K2SeBr6 (Fm-3m), -0.5% biaxial strain in the (001) plane | PBE | calculated VBM–CBM gap: 1.50 eV
Li4SbVO6 (C2/c) | r2SCAN | maximum local spin moment: 1.830 Bohr magnetons